DFT results

- rhombohedral CdK$_{4}$AsP (space group R3m): HSE (remark: doubtful: it includes the strain energy of another functional's geometry) ΔH$_{mix}$ relative to K$_{4}$CdAs$_{2}$ (R$\bar{3}$m) and K$_{4}$CdP$_{2}$ (R$\bar{3}$m) 0.990 meV atom⁻¹